First-principles data

LC-ωPBE-D3(BJ)/SMD//B3LYP-D4 run on water attack on cluster-modeled InN (In(OH)₂(H₂O)-NHIn(OH)₂(H₂O)) with In-N bond rupture in aqueous solution, hydrolytic cleavage in neat water with 3 additional explicit waters (remark: this method missed its lab check; includes the metal's uptake of water; the metal may hold too few waters; forms with a further bridge, which can be much lower, were left out) finished: Gibbs energy of the reactant complex relative to the separated reactants (25 °C) = -26.6 kJ/mol, Gibbs energy of the transition state relative to the separated reactants (In-N breaks and H transfer, 25 °C) = 30.4 kJ/mol, Gibbs energy of the product complex relative to the separated reactants (25 °C) = -36.4 kJ/mol
ωB97M-V/C-PCM//B3LYP-D4 run on aqueous cleavage of the Si-O bond of Si(NH2)(OH)2-OSiH3 (a cluster model of silicon oxynitride) by HO2⁻ (keeping its O-O bond), extra explicit waters: 3, etchant: 1 M, mechanism: associative (remark: this method missed its lab check) finished: Gibbs energy of the reactant complex relative to the separated reactants (25 °C) = -9.4 kJ/mol, Gibbs energy of the first transition state relative to the separated reactants (Si-O forms and H transfer, 25 °C) = 37.6 kJ/mol, Gibbs energy of the first intermediate relative to the separated reactants (adduct, 25 °C) = 4.2 kJ/mol, Gibbs energy of the second transition state relative to the separated reactants (H transfer, 25 °C) = 20.2 kJ/mol, Gibbs energy of the second intermediate relative to the separated reactants (adduct, 25 °C) = -0.6 kJ/mol, Gibbs energy of the third transition state relative to the separated reactants (Si-O forms, 25 °C) = 31.0 kJ/mol
ωB97M-V/C-PCM//B3LYP-D4 run on the aqueous cleavage of the Si-N bond of Si(CH3)(NH2)2-NHSiH3 (a cluster model of SiCN) by two HF, 3 further explicit waters, etchant at 1 mol/L, its parts already together, associative path (remark: this method missed its lab check) finished: Gibbs energy of the reactant complex relative to the separated reactants (25 °C) = 15.3 kJ/mol, Gibbs energy of the first intermediate relative to the separated reactants (adduct, 25 °C) = -33.1 kJ/mol, Gibbs energy of the second intermediate relative to the separated reactants (adduct, 25 °C) = -56.8 kJ/mol, Gibbs energy of the third transition state relative to the separated reactants (Si-F forms, 25 °C) = -35.6 kJ/mol, Gibbs energy of the third intermediate relative to the separated reactants (adduct, 25 °C) = -74.1 kJ/mol, Gibbs energy of the fourth transition state relative to the separated reactants (H transfer, 25 °C) = -49.7 kJ/mol
LC-ωPBE-D3(BJ)/SMD//B3LYP-D4 run on Si–N bond cleavage in the silicon nitride cluster model Si(NHSiH₃)₂(NH₂)-NHSiH₃ by F⁻ with NH₄⁺ in aqueous solution, 3 extra explicit H2O, [preassociated etchant] = 1 M, associative mechanism (remark: this method missed its lab check) finished: Gibbs energy of the reactant complex relative to the separated reactants (25 °C) = 28.6 kJ/mol, Gibbs energy of the first transition state relative to the separated reactants (Si-F forms, 25 °C) = 50.2 kJ/mol, Gibbs energy of the first intermediate relative to the separated reactants (adduct, 25 °C) = -5.9 kJ/mol, Gibbs energy of the second intermediate relative to the separated reactants (adduct, 25 °C) = 40.0 kJ/mol, Gibbs energy of the third transition state relative to the separated reactants (H transfer, 25 °C) = 48.1 kJ/mol, Gibbs energy of the third intermediate relative to the separated reactants (adduct, 25 °C) = 24.6 kJ/mol
ωB97M-V/C-PCM//B3LYP-D4 run on oxalic acid etching of the Zn-O bond of the Zn(OH)(H₂O)₂-OGa(OH)₂(H₂O) cluster (model of an In, Ga, Zn or Sn oxide, e.g. IGZO or ITO) in water, plus 3 explicit H2O, etchant conc. 1 M, route beginning with attachment of the incoming group to the metal (remark: this method missed its lab check; includes the metal's uptake of water; the metal may hold too few waters; forms with a further bridge, which can be much lower, were left out) finished: Gibbs energy of the reactant complex relative to the separated reactants (25 °C) = -67.4 kJ/mol, Gibbs energy of the first intermediate relative to the separated reactants (with the bond whole and a new group other than water on the metal, 25 °C) = -78.1 kJ/mol, Gibbs energy of the third transition state relative to the separated reactants (Zn-O breaks, 25 °C) = -42.4 kJ/mol
ωB97M-V/C-PCM//B3LYP-D4 run on breaking of the Ti-O bond in a cluster model of TiO₂, TiF₃-OTi(OH)₃, by HF with H₃O⁺ participation in the aqueous phase, 3 additional explicit water molecules, 1 M preassociated etchant, incoming ligand binds to the metal first (remark: this method missed its lab check; includes the metal's uptake of water; the metal may hold too few waters; forms with a further bridge, which can be much lower, were left out) finished: Gibbs energy of the reactant complex relative to the separated reactants (25 °C) = -80.2 kJ/mol, Gibbs energy of the intermediate relative to the separated reactants (with the bond whole and a new group other than water on the metal, 25 °C) = -101.0 kJ/mol, Gibbs energy of the product complex relative to the separated reactants (25 °C) = -92.9 kJ/mol
ωB97M-V/SMD//B3LYP-D4 run on the aqueous oxidation of the Si-Si bond of Si(OH)F-Si on an edge of a ten-atom cage cut from silicon and capped with H, as on a (100) face (a cluster model of silicon) by H2O2 with HF, 3 further explicit waters, etchant at 1 mol/L, its parts already together, multistep oxidation (remark: this method missed its lab check) finished: Gibbs energy of the reactant complex relative to the separated reactants (25 °C) = 27.5 kJ/mol, Gibbs energy of the first transition state relative to the separated reactants (Si-O forms and H transfer, 25 °C) = 51.8 kJ/mol, Gibbs energy of the intermediate relative to the separated reactants (adduct, 25 °C) = 41.9 kJ/mol, Gibbs energy of the second transition state relative to the separated reactants (Si-O forms, Si-Si breaks, O-O breaks and H transfer, 25 °C) = 63.3 kJ/mol, Gibbs energy of the product complex relative to the separated reactants (25 °C) = -505.2 kJ/mol
ωB97M-V/SMD//B3LYP-D4 run on aqueous cleavage of the Si-Si bond of SiH(NH2)2-SiH3 (a cluster model of silicon-rich nitride) by water, pure water, 3 explicit water molecules added, via the associative pathway (remark: this method missed its lab check) finished: Gibbs energy of the reactant complex relative to the separated reactants (25 °C) = 18.8 kJ/mol, Gibbs energy of the first transition state relative to the separated reactants (Si-O forms and 2 H transfers, 25 °C) = 74.7 kJ/mol, Gibbs energy of the first intermediate relative to the separated reactants (adduct, 25 °C) = -5.8 kJ/mol, Gibbs energy of the second transition state relative to the separated reactants (H transfer, 25 °C) = 23.9 kJ/mol, Gibbs energy of the second intermediate relative to the separated reactants (adduct, 25 °C) = 3.9 kJ/mol, Gibbs energy of the third transition state relative to the separated reactants (Si-O forms, 25 °C) = 38.5 kJ/mol
r2SCAN-D4/SMD//B3LYP-D4 run on aqueous cleavage of the Si-C bond of SiF3-CH2SiH3 (a cluster model of SiC or SiCO) by HF with H3O⁺, 3 extra explicit H2O, [preassociated etchant] = 1 M, associative mechanism (remark: this method missed its lab check) finished: Gibbs energy of the reactant complex relative to the separated reactants (25 °C) = 29.3 kJ/mol, Gibbs energy of the first transition state relative to the separated reactants (Si-F forms and H transfer, 25 °C) = 48.3 kJ/mol, Gibbs energy of the intermediate relative to the separated reactants (adduct, 25 °C) = 36.8 kJ/mol, Gibbs energy of the second transition state relative to the separated reactants (Si-C breaks and H transfer, 25 °C) = 139.3 kJ/mol, Gibbs energy of the product complex relative to the separated reactants (25 °C) = -39.1 kJ/mol
r2SCAN-D4/SMD//B3LYP-D4 run on water attack on cluster-modeled SiGe (GeH₂(SiH₃)-SiH₃) with Ge-Si bond rupture in aqueous solution, in water alone, 1 additional explicit solvent water, direct route with no adduct (remark: this method missed its lab check) finished: Gibbs energy of the reactant complex relative to the separated reactants (25 °C) = 17.6 kJ/mol, Gibbs energy of the transition state relative to the separated reactants (Ge-O forms, Ge-Si breaks and H transfer, 25 °C) = 201.2 kJ/mol, Gibbs energy of the product complex relative to the separated reactants (25 °C) = 33.2 kJ/mol
LC-ωPBE-D3(BJ)/SMD//B3LYP-D4 run on reaction of the F⁻ anion with the silicon nitride model compound Si(NH₂)₂(OH)-NHSiH₃ to break the Si–N bond under aqueous conditions, extra explicit waters: 6, etchant: 1 M, mechanism: associative (remark: this method missed its lab check) finished: Gibbs energy of the reactant complex relative to the separated reactants (25 °C) = 10.9 kJ/mol, Gibbs energy of the first transition state relative to the separated reactants (Si-F forms, 25 °C) = 29.4 kJ/mol, Gibbs energy of the first intermediate relative to the separated reactants (adduct, 25 °C) = 21.2 kJ/mol, Gibbs energy of the second transition state relative to the separated reactants (H transfer, 25 °C) = 47.8 kJ/mol, Gibbs energy of the second intermediate relative to the separated reactants (adduct, 25 °C) = 48.1 kJ/mol, Gibbs energy of the product complex relative to the separated reactants (25 °C) = -19.2 kJ/mol
r2SCAN-D4/SMD//B3LYP-D4 run on cleavage of the In–P bond by HCl in water for the In(OH)₂(H₂O)-PH₂ cluster model of InP, 3 additional explicit water molecules, 1 M preassociated etchant, incoming ligand binds to the metal first (remark: this method missed its lab check; includes the metal's uptake of water; the metal may hold too few waters) finished: Gibbs energy of the reactant complex relative to the separated reactants (25 °C) = -55.5 kJ/mol, Gibbs energy of the first transition state relative to the separated reactants (In-Cl forms and In-O breaks, 25 °C) = -39.0 kJ/mol
ωB97M-V/C-PCM//B3LYP-D4 run on Ta–O bond cleavage in TaO(OH)₂-OTaO(OH)₂ (a cluster model of Ta₂O₅) by HF₂⁻ in aqueous solution, plus 2 explicit H2O, etchant conc. 1 M, route beginning with attachment of the incoming group to the metal (remark: this method missed its lab check; includes the metal's uptake of water; the metal may hold too few waters; forms with a further bridge, which can be much lower, were left out) finished: Gibbs energy of the reactant complex relative to the separated reactants (25 °C) = -86.5 kJ/mol, Gibbs energy of the first intermediate relative to the separated reactants (with the bond whole and a new group other than water on the metal, 25 °C) = -154.3 kJ/mol, Gibbs energy of the second transition state relative to the separated reactants (Ta-F forms, 25 °C) = -140.4 kJ/mol, Gibbs energy of the second intermediate relative to the separated reactants (with the bond whole and a new group other than water on the metal, 25 °C) = -208.5 kJ/mol, Gibbs energy of the third transition state relative to the separated reactants (Ta-O breaks, 25 °C) = -119.1 kJ/mol, Gibbs energy of the product complex relative to the separated reactants (25 °C) = -152.5 kJ/mol
ωB97M-V/SMD//B3LYP-D4 run on the aqueous cleavage of the Si-O bond of Si-OH at a corner of the cube Si8O12, whose other corners bear H (a cluster model of SiO2) by water (helped by H3PO4), 3 further explicit waters, etchant at 1 mol/L, associative path (remark: this method missed its lab check) finished: Gibbs energy of the reactant complex relative to the separated reactants (25 °C) = 13.6 kJ/mol, Gibbs energy of the first transition state relative to the separated reactants (Si-O forms and 2 H transfers, 25 °C) = 85.8 kJ/mol, Gibbs energy of the second transition state relative to the separated reactants (Si-O breaks, 25 °C) = 68.0 kJ/mol, Gibbs energy of the product complex relative to the separated reactants (25 °C) = 18.9 kJ/mol
PBE0-D3(BJ)/SMD//B3LYP-D4 run on scission of the In-O linkage in In(OH)₂(H₂O)-OSn(OH)₃, a cluster model for an oxide containing In, Ga, Zn or Sn such as IGZO or ITO, by HF in water, plus 3 explicit H2O, etchant conc. 1 M, route beginning with attachment of the incoming group to the metal (remark: this method missed its lab check; includes the metal's uptake of water; the metal may hold too few waters; forms with a further bridge, which can be much lower, were left out) finished: Gibbs energy of the reactant complex relative to the separated reactants (25 °C) = -85.1 kJ/mol, Gibbs energy of the first transition state relative to the separated reactants (In-F forms and 2 H transfers, 25 °C) = -54.0 kJ/mol, Gibbs energy of the second transition state relative to the separated reactants (In-O breaks, 25 °C) = -58.9 kJ/mol
r2SCAN-D4/SMD//B3LYP-D4 run on aqueous oxidation of the Si-Si bond of SiH-Si under the dimer of a nine-atom cage cut from Si(100) and capped with H (a cluster model of silicon) by peracetic acid, 3 extra explicit H2O, [etchant] = 1 M, multistep oxidation pathway (remark: this method missed its lab check) finished: Gibbs energy of the reactant complex relative to the separated reactants (25 °C) = 23.1 kJ/mol, Gibbs energy of the intermediate relative to the separated reactants (with the bond whole, 25 °C) = 69.4 kJ/mol, Gibbs energy of the second transition state relative to the separated reactants (Si-O forms, Si-Si breaks and O-O breaks, 25 °C) = 65.4 kJ/mol, Gibbs energy of the product complex relative to the separated reactants (25 °C) = -437.6 kJ/mol
PBE0-D3(BJ)/SMD//B3LYP-D4 run on the aqueous cleavage of the Si-Ge bond of Si(GeH3)(OH)2-GeH3 (a cluster model of SiGe) by HF, no further explicit waters, etchant at 1 mol/L, direct path with no adduct (remark: this method missed its lab check) finished: Gibbs energy of the reactant complex relative to the separated reactants (25 °C) = 1.9 kJ/mol, Gibbs energy of the transition state relative to the separated reactants (Si-F forms, Si-Ge breaks and H transfer, 25 °C) = 153.3 kJ/mol, Gibbs energy of the product complex relative to the separated reactants (25 °C) = -104.6 kJ/mol
r2SCAN-D4/SMD//B3LYP-D4 run on cleavage of the Al–Sb bond by HCl in water for the Al(OH)₂(H₂O)-SbH₂ cluster model of AlSb, 3 additional explicit water molecules, 1 M preassociated etchant, incoming ligand binds to the metal first (remark: this method missed its lab check; includes the metal's uptake of water; the metal may hold too few waters) finished: Gibbs energy of the reactant complex relative to the separated reactants (25 °C) = -29.0 kJ/mol, Gibbs energy of the second transition state relative to the separated reactants (Al-Sb breaks, 25 °C) = 7.9 kJ/mol, Gibbs energy of the second intermediate relative to the separated reactants (with the bond broken and a new group other than water on the metal, 25 °C) = -25.5 kJ/mol, Gibbs energy of the third transition state relative to the separated reactants (H transfer, 25 °C) = -25.3 kJ/mol
r2SCAN-D4/SMD//B3LYP-D4 run on Si–Ge oxidation by H₂O₂(aq) in SiGe modeled as the Si(OH)₂F-GeH₃ cluster, 3 extra explicit H2O, [etchant] = 1 M, multistep oxidation pathway (remark: this method missed its lab check) finished: Gibbs energy of the reactant complex relative to the separated reactants (25 °C) = 12.3 kJ/mol, Gibbs energy of the intermediate relative to the separated reactants (adduct, 25 °C) = 40.1 kJ/mol, Gibbs energy of the second transition state relative to the separated reactants (Ge-O forms, Si-Ge breaks, O-O breaks and H transfer, 25 °C) = 33.6 kJ/mol, Gibbs energy of the product complex relative to the separated reactants (25 °C) = -456.4 kJ/mol
DLPNO-CCSD(T)/CBS//B3LYP-D4 plus ωB97M-V/SMD solvation run on aqueous cleavage of the Si-Sb bond of SiH2(OH)-SbH2 (a cluster model of antimony-doped silicon) by acid hydrolysis with H3O⁺, extra explicit waters: 3, etchant: 1 M, mechanism: associative (remark: this method missed its lab check; probably too high, as the hydronium must stay beside the bond) finished: Gibbs energy of the reactant complex relative to the separated reactants (25 °C) = 32.9 kJ/mol, Gibbs energy of the first transition state relative to the separated reactants (2 H transfers, 25 °C) = 114.2 kJ/mol, Gibbs energy of the first intermediate relative to the separated reactants (with the bond whole, 25 °C) = 86.2 kJ/mol, Gibbs energy of the second intermediate relative to the separated reactants (adduct, 25 °C) = 97.5 kJ/mol, Gibbs energy of the third transition state relative to the separated reactants (Si-Sb breaks and H transfer, 25 °C) = 102.3 kJ/mol, Gibbs energy of the product complex relative to the separated reactants (25 °C) = -32.5 kJ/mol
ωB97M-V/SMD//B3LYP-D4 run on aqueous cleavage of the Si-C bond of SiF₃-C₆H₅ (a cluster model of a low-k film, as made or after a plasma) by water, pure water, 3 explicit water molecules added, via the associative pathway (remark: this method missed its lab check) finished: Gibbs energy of the reactant complex relative to the separated reactants (25 °C) = 20.2 kJ/mol, Gibbs energy of the first transition state relative to the separated reactants (Si-O forms, 25 °C) = 27.5 kJ/mol, Gibbs energy of the intermediate relative to the separated reactants (adduct, 25 °C) = 17.5 kJ/mol, Gibbs energy of the second transition state relative to the separated reactants (Si-C breaks and 3 H transfers, 25 °C) = 121.4 kJ/mol, Gibbs energy of the product complex relative to the separated reactants (25 °C) = -74.1 kJ/mol
ωB97M-V/SMD//B3LYP-D4 run on the aqueous cleavage of the Si-N bond of Si(NH2)2(OH)-NHSiH3 (a cluster model of silicon nitride) by OH⁻, 6 further explicit waters, etchant at 1 mol/L, associative path (remark: this method missed its lab check) finished: Gibbs energy of the reactant complex relative to the separated reactants (25 °C) = -4.6 kJ/mol, Gibbs energy of the first transition state relative to the separated reactants (Si-O forms and H transfer, 25 °C) = 48.9 kJ/mol, Gibbs energy of the first intermediate relative to the separated reactants (adduct, 25 °C) = 13.2 kJ/mol, Gibbs energy of the second transition state relative to the separated reactants (H transfer, 25 °C) = 37.2 kJ/mol, Gibbs energy of the second intermediate relative to the separated reactants (adduct, 25 °C) = 1.4 kJ/mol, Gibbs energy of the third intermediate relative to the separated reactants (adduct, 25 °C) = -8.0 kJ/mol
ωB97M-V/C-PCM//B3LYP-D4 run on Si-C bond breaking by F⁻ in the water-solvated Si(OH)₃-CH₃ cluster model of a low-dielectric-constant organosilicate, extra explicit waters: 4, etchant: 1 M, mechanism: associative (remark: this method missed its lab check) finished: Gibbs energy of the reactant complex relative to the separated reactants (25 °C) = 5.8 kJ/mol, Gibbs energy of the first transition state relative to the separated reactants (Si-F forms, 25 °C) = 48.9 kJ/mol, Gibbs energy of the intermediate relative to the separated reactants (adduct, 25 °C) = 36.3 kJ/mol, Gibbs energy of the second transition state relative to the separated reactants (Si-C breaks and H transfer, 25 °C) = 154.6 kJ/mol, Gibbs energy of the product complex relative to the separated reactants (25 °C) = -71.4 kJ/mol
ωB97M-V/C-PCM//B3LYP-D4 run on breaking of the Si–H bond in SiH₂(OH)-H by aqueous OH⁻, extra explicit waters: 3, etchant: 1 M, mechanism: associative (remark: this method missed its lab check) finished: Gibbs energy of the reactant complex relative to the separated reactants (25 °C) = -16.2 kJ/mol, Gibbs energy of the first transition state relative to the separated reactants (Si-O forms and H transfer, 25 °C) = 34.2 kJ/mol, Gibbs energy of the first intermediate relative to the separated reactants (adduct, 25 °C) = 7.6 kJ/mol, Gibbs energy of the second transition state relative to the separated reactants (Si-H breaks, 25 °C) = 40.5 kJ/mol, Gibbs energy of the second intermediate relative to the separated reactants (with the bond broken and a new group on the center, 25 °C) = 6.9 kJ/mol, Gibbs energy of the third transition state relative to the separated reactants (H transfer, 25 °C) = 11.7 kJ/mol
PBE0-D3(BJ)/SMD//B3LYP-D4 run on cleavage of the B–O bond in the borosilicate glass model cluster B(OH)₂-OSi(OH)₃ by aqueous HF, extra explicit waters: 4, etchant: 1 M, mechanism: associative (remark: this method missed its lab check) finished: Gibbs energy of the reactant complex relative to the separated reactants (25 °C) = 13.5 kJ/mol, Gibbs energy of the first transition state relative to the separated reactants (B-F forms, 25 °C) = 48.2 kJ/mol, Gibbs energy of the first intermediate relative to the separated reactants (adduct, 25 °C) = 16.5 kJ/mol, Gibbs energy of the second transition state relative to the separated reactants (H transfer, 25 °C) = 30.6 kJ/mol, Gibbs energy of the second intermediate relative to the separated reactants (adduct, 25 °C) = 31.6 kJ/mol, Gibbs energy of the third transition state relative to the separated reactants (B-O breaks, 25 °C) = 40.9 kJ/mol
PBE0-D3(BJ)/SMD//B3LYP-D4 run on the aqueous cleavage of the Si-O bond of SiF3-OSi(OH)3 (a cluster model of SiO2) by HF2⁻, 1 further explicit water, etchant at 1 mol/L, associative path (remark: this method missed its lab check; with so few waters the separated reactants lie too high, so the etchant seems too reactive) finished: Gibbs energy of the reactant complex relative to the separated reactants (25 °C) = 1.3 kJ/mol, Gibbs energy of the first transition state relative to the separated reactants (Si-F forms, 25 °C) = 9.3 kJ/mol, Gibbs energy of the first intermediate relative to the separated reactants (adduct, 25 °C) = -25.7 kJ/mol, Gibbs energy of the second transition state relative to the separated reactants (Si-F forms and H transfer, 25 °C) = 7.0 kJ/mol, Gibbs energy of the second intermediate relative to the separated reactants (adduct, 25 °C) = -0.4 kJ/mol, Gibbs energy of the third transition state relative to the separated reactants (H transfer, 25 °C) = 18.4 kJ/mol
PBE0-D3(BJ)/SMD//B3LYP-D4 run on cleavage of the Si–Ge bond by HF in water for the Si(GeH₃)(SiH₃)(OH)-GeH₃ cluster model of SiGe, extra explicit waters: 3, etchant: 1 M, mechanism: associative (remark: this method missed its lab check) finished: Gibbs energy of the reactant complex relative to the separated reactants (25 °C) = 14.2 kJ/mol, Gibbs energy of the first intermediate relative to the separated reactants (adduct, 25 °C) = 58.1 kJ/mol, Gibbs energy of the second transition state relative to the separated reactants (Si-Ge breaks, 25 °C) = 77.7 kJ/mol, Gibbs energy of the second intermediate relative to the separated reactants (with the bond broken and a new group on the center, 25 °C) = 60.3 kJ/mol, Gibbs energy of the third transition state relative to the separated reactants (2 H transfers, 25 °C) = 60.4 kJ/mol, Gibbs energy of the product complex relative to the separated reactants (25 °C) = -51.4 kJ/mol
PBE0-D3(BJ)/SMD//B3LYP-D4 run on aqueous cleavage of the Si-O bond of Si(OSiH3)2(O⁻)-OSiH3 (a cluster model of SiO2 in an alkali) by HF with H3O⁺, 3 extra explicit H2O, [preassociated etchant] = 1 M, associative mechanism (remark: this method missed its lab check) finished: Gibbs energy of the reactant complex relative to the separated reactants (25 °C) = -74.5 kJ/mol, Gibbs energy of the first transition state relative to the separated reactants (Si-F forms and H transfer, 25 °C) = -26.4 kJ/mol, Gibbs energy of the first intermediate relative to the separated reactants (adduct, 25 °C) = -44.3 kJ/mol, Gibbs energy of the second intermediate relative to the separated reactants (adduct, 25 °C) = -39.1 kJ/mol, Gibbs energy of the product complex relative to the separated reactants (25 °C) = -70.0 kJ/mol
PBE0-D3(BJ)/SMD//B3LYP-D4 run on the aqueous cleavage of the Ge-O bond of Ge(OH)3-OSiH3 (a cluster model of SiGe's oxide) by HF2⁻, 2 further explicit waters, etchant at 1 mol/L, associative path (remark: this method missed its lab check) finished: Gibbs energy of the reactant complex relative to the separated reactants (25 °C) = 1.2 kJ/mol, Gibbs energy of the first transition state relative to the separated reactants (Ge-F forms, 25 °C) = 23.4 kJ/mol, Gibbs energy of the intermediate relative to the separated reactants (adduct, 25 °C) = 12.5 kJ/mol, Gibbs energy of the second transition state relative to the separated reactants (Ge-O breaks and H transfer, 25 °C) = 39.1 kJ/mol, Gibbs energy of the product complex relative to the separated reactants (25 °C) = -3.1 kJ/mol
r2SCAN-D4/SMD//B3LYP-D4 run on reaction in water of the HF₂⁻ anion with the silicon nitride model compound Si(NH₂)₂(OH)-NHSiH₃ to break the Si–N bond, extra explicit waters: 2, etchant: 1 M, mechanism: associative (remark: this method missed its lab check) finished: Gibbs energy of the reactant complex relative to the separated reactants (25 °C) = 3.9 kJ/mol, Gibbs energy of the first transition state relative to the separated reactants (Si-F forms, 25 °C) = 39.4 kJ/mol, Gibbs energy of the first intermediate relative to the separated reactants (adduct, 25 °C) = -35.2 kJ/mol, Gibbs energy of the second transition state relative to the separated reactants (Si-F forms, 25 °C) = 33.9 kJ/mol, Gibbs energy of the second intermediate relative to the separated reactants (adduct, 25 °C) = 3.6 kJ/mol, Gibbs energy of the third transition state relative to the separated reactants (H transfer, 25 °C) = 17.1 kJ/mol
r2SCAN-D4/SMD//B3LYP-D4 run on Si–N bond-breaking reaction between H₃PO₄ and Si(NH₂)₂-NH in the Si3N4 model ring Si(NH₂)₂NH(SiH₂NH)₃ under aqueous conditions, extra explicit waters: 3, etchant: 1 M, mechanism: associative (remark: this method missed its lab check) finished: Gibbs energy of the reactant complex relative to the separated reactants (25 °C) = -22.9 kJ/mol, Gibbs energy of the first transition state relative to the separated reactants (Si-O forms, 25 °C) = 13.4 kJ/mol, Gibbs energy of the first intermediate relative to the separated reactants (adduct, 25 °C) = -36.8 kJ/mol, Gibbs energy of the second transition state relative to the separated reactants (H transfer, 25 °C) = -41.6 kJ/mol, Gibbs energy of the second intermediate relative to the separated reactants (adduct, 25 °C) = -44.3 kJ/mol, Gibbs energy of the third transition state relative to the separated reactants (Si-N breaks, 25 °C) = -26.6 kJ/mol
DLPNO-CCSD(T)/CBS//B3LYP-D4 plus ωB97M-V/SMD solvation run on wet-etch step in which aqueous F⁻ breaks the Si-Ge bond of the SiGe cluster model Si(OH)F₂-GeH₃, extra explicit waters: 3, etchant: 1 M, mechanism: associative (remark: this method missed its lab check) finished: Gibbs energy of the reactant complex relative to the separated reactants (25 °C) = 18.6 kJ/mol, Gibbs energy of the first intermediate relative to the separated reactants (adduct, 25 °C) = -7.6 kJ/mol, Gibbs energy of the second transition state relative to the separated reactants (Si-Ge breaks, 25 °C) = 39.7 kJ/mol, Gibbs energy of the second intermediate relative to the separated reactants (with the bond broken and a new group on the center, 25 °C) = 20.8 kJ/mol, Gibbs energy of the third intermediate relative to the separated reactants (with the bond broken and a new group on the center, 25 °C) = 37.1 kJ/mol, Gibbs energy of the product complex relative to the separated reactants (25 °C) = -107.3 kJ/mol